DFT results

Within r2SCAN, C3 Sn2 Zr5 (R-3m) is found to have a K_0 of 149 GPa.

Within r2SCAN, SnTe5 (P2/m) is found to have a K_0 of 32 GPa.

Ba1 Mn1 P2 Ru1 (P4/nmm) was studied in r2SCAN, where its K_0 equals 75 GPa.

Within r²SCAN+rVV10, C6H12O8·H2O (P-1) is found to have a K_0 of 23 GPa.